Formula; Symmetry; Method; Strongest Raman line [cm-1]; Strongest Raman line percent of area; Strongest Raman line efficiency [×10⁻⁹ per cm per sr]; Total Raman efficiency [×10⁻⁹ per cm per sr]; Mean electronic permittivity
trigonal AgZnScF6; #163; r2SCAN meta-GGA; 487; 33; 35; 110; 2.41
rhombohedral Y3Ag3TeS8; #166; r2SCAN meta-GGA; 204; 32; 1100; 3500; 7.42
Tl2Zr3OF12; R-3m; r2SCAN meta-GGA; 498; 13; 24; 190; 2.96
triclinic Ca2Bi10O17; #1; r2SCAN+rVV10 and r2SCAN; 100; 8; 310; 3700; 5.40